Calculated properties

DD-RSH-CAM gives SeS2 in C2 (+1.5% [010] uniaxial strain) a calculated energy gap of 2.6 eV.
PBEsol+SOC gives HfRh2Pt in P4/mmm a calculated energy gap of 0.0 eV.